Calculated properties

Al-site Co at the [1-10] symmetric tilt Σ3 (112) grain boundary in CsCl-type RuAl, one segregated atom for every 0.87 nm² of boundary; RPBE (remark: not checked against measurements); lowest segregation energy, referenced to a substitutional site in bulk RuAl (negative values favour segregation): -0.45 eV